DFT results

Ni7Mg in Fm-3m, -0.5% (001) biaxial strain by DFT (PBEsol) -> ΔE vs. the undeformed cell 0.405 meV per atom, mean in-plane normal stress in the tension-positive convention -1.131 GPa
chalcopyrite copper aluminum disulfide by DD-PBE0 -> theoretical E_gap 3.0 eV; vs observed: band gap = 3.5 eV (chalcopyrite)
Pb6STe5 in C2/m, -1% (010) biaxial strain by hybrid DFT (HSE06) -> theoretical E_gap 1.0 eV
TlPtBiO6 in P312, +1.6% (10-10) biaxial strain by DFT (r2SCAN) -> mean atomic volume 13 A^3/atom